Computed values

Formula  Space group  Method  Remark  Result
EuCO3 (europous carbonate)  No. 160  DFT-r2SCAN  -  site magnetic moment (max.) 6.78 Bohr magnetons; μ0M 1.29 T; FM stabilisation energy against the most favourable competing order 4 meV per magnetic atom
GdZnIn  No. 194  DFT-r2SCAN  -  site magnetic moment (max.) 7.28 Bohr magnetons; μ0M 1.28 T; modulus of the electron spin polarization P(EF) 1 %; FM stabilisation energy against the most favourable competing order 16 meV per magnetic atom
CrVWO6  No. 102  r2SCAN+U  -  site magnetic moment (max.) 2.42 Bohr magnetons; μ0M 0.00 T; FM stabilisation energy against the most favourable competing order -6 meV per magnetic atom
Li4Ti3O7  No. 1  r2SCAN+U  -  site magnetic moment (max.) 0.62 Bohr magnetons; μ0M 0.00 T; FM stabilisation energy against the most favourable competing order -2 meV per magnetic atom
LiFeSi2O6  No. 4  r2SCAN+U  -  site magnetic moment (max.) 3.87 Bohr magnetons; μ0M 0.00 T; FM stabilisation energy against the most favourable competing order -26 meV per magnetic atom
KCuF4  P21/m  DFT-r2SCAN  -  site magnetic moment (max.) 1.23 Bohr magnetons; μ0M 0.28 T
ZnMn2O3  No. 119  DFT-r2SCAN  -  site magnetic moment (max.) 3.87 Bohr magnetons; μ0M 0.00 T; FM stabilisation energy against the most favourable competing order -220.9 meV per magnetic atom
Cs5Co2Fe2O9  No. 1  r2SCAN+rVV10  the magnetic order is undecided  site magnetic moment (max.) 3.34 Bohr magnetons; μ0M 0.03 T; modulus of the electron spin polarization P(EF) 100 %; FM stabilisation energy against the most favourable competing order -446 meV per magnetic atom